Computed values

* ZrHf2O in Cc: r2SCAN+rVV10 atomic volume 17.3 A^3/atom
* Fe2ZrP2 in I4/mmm: r2SCAN atomic volume 12.6 A^3/atom